We ran HSE06 at r2SCAN's lattice on a Zn–H defect pair (Zn_Cu–H_i) in cuprite Cu2O (net charge 0, C1 with pseudo-Cs symmetry) (remark: the structure may be metastable in r2SCAN) and found that its H-Zn bond distance at the defect site is 1.617 angstrom.